Simulation summary

Compound & Case & Method & Remark & Result \\
\hline
V_O defect in the interface region of a-Al2O3 on a-InGaZn4O7 & 1.0 Å into the amorphous InGaZn4O7 from interface 1, at a site bonded to 1 Al + 2 Ga + 1 Zn & HSE06 & one site in one model & integrated spin density in charge state +1 1 μ_B; nearest Ga–Ga spacing across the vacancy for q = +1 4.19 Å; Hirshfeld spin population of the most spin-polarized atom, Ga, charge state +1 0.44 μ_B \\
near-interface N vacancy in Al2O3/GaN(0001) & 3.5 Å into the GaN from interface 2, the N face, (000-1), of GaN against Al2O3, at a site bonded to 4 Ga & HSE06 & one site in one model & integrated spin density in charge state +3 0.00 μ_B; nearest Ga–Ga spacing across the vacancy for q = +3 3.73 Å \\
a Si dangling bond (backed by two Si and one O) with B in place of the Si near the interface of La-doped HfO2/SiO2 on Si(001) & 0.4 Å into the Si from interface 4, the lower (001) face of Si against SiO2 & HSE06 & one site in one model & integrated spin density in charge state 0 0.00 μ_B; d(B–O), shortest bond of the B atom, q = 0 1.351 Å; IAO charge on the boron atom (q = 0) 0.05 e \\
Si on Ga's site with added H near the interface of amorphous HfO2 on amorphous InGa3Zn2O8 & 3.0 Å into the amorphous InGa3Zn2O8 from interface 1 & HSE06 & one site in one model & integrated spin density in charge state +2 0.00 μ_B \\
interstitial H near the interface of SiO2 on Si(001) (model 2) & 5.3 Å into the amorphous SiO2 from interface 1, bonded to 1 O at charge +1, bonded to 1 Si at charge -1 & HSE06 & one site in one model & integrated spin density in charge state 0 1 μ_B; IAO charge on the hydrogen atom (q = 0) 0.01 e; Hirshfeld spin population of the most spin-polarized atom, H, charge state 0 0.84 μ_B \\
substitutional defect Cd_Ga in an unsupported GaS sheet one monolayer thick & - & HSE06 & such sites, shapes and spins missed their lab check & total spin magnetization for charge state +1 0.0 μ_B; minimum Cd–S distance for defect charge +1 2.41 Å; Q_B(Cd) at q = +1 0.89 e; total spin magnetization for charge state 0 1 μ_B; minimum Cd–S distance for defect charge 0 2.48 Å; Q_B(Cd) at q = 0 0.70 e \\
V_In + 2 H near the a-Al2O3/a-In3GaZn2O8 interface & 2.3 Å into the amorphous In3GaZn2O8 from interface 1 & HSE06 & one site in one model & integrated spin density in charge state -1 0.00 μ_B \\
Pd on Pt's site beside a vacancy of Se in free-standing monolayer 1T-PtSe2 & - & HSE06 & the spin is unsure; may be a broken-symmetry spin state; such sites, shapes and spins missed their lab check & total spin magnetization for charge state -2 0.0 μ_B \\
(Ge)(O)(Si)Si dangling-bond center, with the DB on the central Si, near the SiO2/Si0.5Ge0.5(001) interface (Si0.5Ge0.5 coherently strained to Si) & 0.7 Å into the Si0.5Ge0.5 from interface 2 & HSE06 & one site in one model & integrated spin density in charge state +1 0.00 μ_B; d(Si–O), shortest bond of the Si atom, q = +1 1.592 Å; IAO charge on the silicon atom (q = +1) 0.89 e \\
C substituting for Se in free-standing monolayer 2H-MoSe2 & - & HSE06 & such sites, shapes and spins missed their lab check & total spin magnetization for charge state +1 1 μ_B; minimum C–Mo distance for defect charge +1 1.98 Å; Q_B(C) at q = +1 -0.94 e; total spin magnetization for charge state 0 0.0 μ_B; minimum C–Mo distance for defect charge 0 2.01 Å; Q_B(C) at q = 0 -0.93 e \\
W on In's site with added H near the interface of amorphous Al2O3 on bixbyite In2O3(001) & 3.7 Å into the bixbyite In2O3 from interface 1 & HSE06 & one site in one model; the passivant doesn't stay bonded at the defect & integrated spin density in charge state +4 0.00 μ_B \\
Ga dangling bond (backed by three N) with added Cl near the interface of Al2SiO5 on GaN(0001) & 0.8 Å into the GaN from interface 1, the Ga face, (0001), of GaN against Al2SiO5 & HSE06 & one site in one model; the passivant also bonds to other atoms & integrated spin density in charge state +2 0.00 μ_B; d(Cl–O), shortest bond of the Cl atom, q = +2 1.617 Å; IAO charge on the chlorine atom (q = +2) 0.52 e \\